{"formula": "ZnMgPI", "case": "free-standing 2D crystal, +3% uniaxial strain in its plane, at right angles to a shortest lattice vector, other dimensions held", "xc": "HSE06@PBE", "remark": "doubtful", "ionisation energy [eV]": 3.72}
{"formula": "ordered AlSe0.5S0.5", "case": "free-standing 2D crystal, on the lattice of Ga2SeS", "xc": "HSE06@PBE", "remark": "doubtful", "ionisation energy [eV]": 6.55}
{"formula": "ZrSeTe", "case": "free-standing 2D crystal", "xc": "PBEsol", "remark": "doubtful", "ionisation energy [eV]": 5.45}
{"formula": "SnZnO2", "case": "free-standing 2D crystal", "xc": "PBE", "remark": "doubtful", "ionisation energy [eV]": 5.06}
{"formula": "ScBi2SbSe2Te4", "case": "free-standing 2D crystal, +1.5% biaxial strain in its plane", "xc": "PBE", "remark": "doubtful", "ionisation energy [eV]": 5.54}
{"formula": "Sb2SeTe2", "case": "free-standing 2D crystal, +3% uniaxial strain along a shortest lattice vector, other dimensions held", "xc": "PBEsol", "ionisation energy [eV]": 4.99}
{"formula": "Zr2HfS6", "case": "free-standing 2D crystal", "xc": "LDA", "ionisation energy [eV]": 6.51}
{"formula": "SnGeTe2", "case": "sheet", "xc": "PBE", "remark": "doubtful", "ionisation energy [eV]": 4.41}